## Mg4SiGeO8 (F-43m, no. 216)
HSE06 results
remark: doubtful: it includes the strain energy of another functional's geometry
ΔH_mix relative to Mg2SiO4 (Fd-3m) and Mg2GeO4 (Fd-3m): 4.417 meV per atom